HSE06+D3 gives Br₂HfI₄Ru (C2/m) a Γ-point frequency of the computational cell's topmost phonon branch of 240.3 cm^-1. PBEsol gives GeMg₂O₆Sn (C2/m) a Γ-point frequency of the computational cell's topmost phonon branch of 688.6 cm^-1. SevenNet-l3i5 (machine-learned potential) predicts that CoNTi₂ (Cmcm) has a Γ-point frequency of the computational cell's topmost phonon branch of 548.3 cm^-1. r2SCAN gives Ba2SrLa4O9 (R3) a Γ-point frequency of the computational cell's topmost phonon branch of 609.8 cm^-1 and a ΔH_mix relative to Ba₃La₄O₉ (R3) and Sr₃La₄O₉ (R3) of -2.205 meV per atom. LDA predicts that Cl₃CsPb (Cmcm) (remark: doubtful: it relaxed to a cell whose proportions differ from the given one's by over 8%) has a Γ-point frequency of the computational cell's topmost phonon branch of 236.7 cm^-1. r2SCAN predicts that HfMgO₃ (Cmcm) has a Γ-point frequency of the computational cell's topmost phonon branch of 702.2 cm^-1. MACE-MPA-0 (machine-learned potential) predicts that InPbSb (P3m1) has a Γ-point frequency of the computational cell's topmost phonon branch of 106.0 cm^-1. HSE06 predicts that O₆Pb₃W (C2/m) has a Γ-point frequency of the computational cell's topmost phonon branch of 805.8 cm^-1.